formula & symmetry & case & theory & electronic DOS in a window of about ±0.2 eV centered on the Fermi energy [states/eV per atom] & strain energy [meV per atom] & applied uniaxial stress (σ > 0 for tension) [GPa] \\
\hline
CaNi$_3$ZnAl & No. 10 & -0.5% strain applied along the [100] axis & r2SCAN & 0.536 & 0.165 & -0.707 \\